First-principles data

- isolated Sr⁰–Hf⁰ atom pair, lowest electronic state found, spin-unrestricted: scalar-relativistic r²SCAN spin-squared expectation value ⟨S²⟩ at 0.35 Å 2.01, spin-squared expectation value ⟨S²⟩ at 0.4 Å 2.01, spin-squared expectation value ⟨S²⟩ at 0.45 Å 2.01, spin-squared expectation value ⟨S²⟩ at 0.5 Å 2.13, spin-squared expectation value ⟨S²⟩ at 0.6 Å 2.05, spin-squared expectation value ⟨S²⟩ at 0.7 Å 2.02
- an isolated pair of neutral As and Xe atoms, lowest electronic state found, spin-unrestricted: scalar-relativistic r²SCAN spin-squared expectation value ⟨S²⟩ at 2.2 Å 0.76, spin-squared expectation value ⟨S²⟩ at 2.4 Å 0.76, spin-squared expectation value ⟨S²⟩ at 2.6 Å 3.75, spin-squared expectation value ⟨S²⟩ at 2.8 Å 3.75, spin-squared expectation value ⟨S²⟩ at 3 Å 3.75, spin-squared expectation value ⟨S²⟩ at 3.25 Å 3.75
- neutral Na atom interacting with a second neutral Na atom in vacuum, lowest electronic state found, spin-unrestricted: scalar-relativistic r²SCAN spin-squared expectation value ⟨S²⟩ at 0.8 Å 0.00, spin-squared expectation value ⟨S²⟩ at 0.9 Å 0.00, spin-squared expectation value ⟨S²⟩ at 1 Å 0.00, spin-squared expectation value ⟨S²⟩ at 1.1 Å 0.00, spin-squared expectation value ⟨S²⟩ at 1.2 Å 0.00, spin-squared expectation value ⟨S²⟩ at 1.3 Å 0.00
- isolated Ir⁰–Tl⁰ atom pair, lowest electronic state found, spin-unrestricted: scalar-relativistic r²SCAN spin-squared expectation value ⟨S²⟩ at 0.45 Å 1.86, spin-squared expectation value ⟨S²⟩ at 0.5 Å 0.00, spin-squared expectation value ⟨S²⟩ at 0.6 Å 0.00, spin-squared expectation value ⟨S²⟩ at 0.7 Å 0.00, spin-squared expectation value ⟨S²⟩ at 0.8 Å 0.00, spin-squared expectation value ⟨S²⟩ at 0.9 Å 0.00
- isolated Se⁰–Bi⁰ atom pair, lowest electronic state found, spin-unrestricted: scalar-relativistic r²SCAN spin-squared expectation value ⟨S²⟩ at 0.8 Å 0.78, spin-squared expectation value ⟨S²⟩ at 0.9 Å 0.77, spin-squared expectation value ⟨S²⟩ at 1 Å 0.76, spin-squared expectation value ⟨S²⟩ at 1.1 Å 0.76, spin-squared expectation value ⟨S²⟩ at 1.2 Å 0.76, spin-squared expectation value ⟨S²⟩ at 1.3 Å 0.76
- isolated He⁰–B⁰ atom pair, lowest electronic state found, spin-unrestricted: scalar-relativistic r²SCAN spin-squared expectation value ⟨S²⟩ at 0.25 Å 0.76, spin-squared expectation value ⟨S²⟩ at 0.3 Å 3.75, spin-squared expectation value ⟨S²⟩ at 0.35 Å 3.75, spin-squared expectation value ⟨S²⟩ at 0.4 Å 3.75, spin-squared expectation value ⟨S²⟩ at 0.45 Å 3.75, spin-squared expectation value ⟨S²⟩ at 0.5 Å 3.75
- isolated Mg⁰–P⁰ atom pair, lowest electronic state found, spin-unrestricted: scalar-relativistic r²SCAN spin-squared expectation value ⟨S²⟩ at 1.5 Å 0.76, spin-squared expectation value ⟨S²⟩ at 1.6 Å 0.83, spin-squared expectation value ⟨S²⟩ at 1.8 Å 0.84, spin-squared expectation value ⟨S²⟩ at 2 Å 0.88, spin-squared expectation value ⟨S²⟩ at 2.2 Å 0.95
- isolated P⁰–Ti⁰ atom pair, lowest electronic state found, spin-unrestricted: scalar-relativistic r²SCAN spin-squared expectation value ⟨S²⟩ at 1 Å 3.76, spin-squared expectation value ⟨S²⟩ at 1.1 Å 3.76, spin-squared expectation value ⟨S²⟩ at 1.2 Å 1.32, spin-squared expectation value ⟨S²⟩ at 1.3 Å 3.76, spin-squared expectation value ⟨S²⟩ at 1.4 Å 3.76, spin-squared expectation value ⟨S²⟩ at 1.5 Å 3.77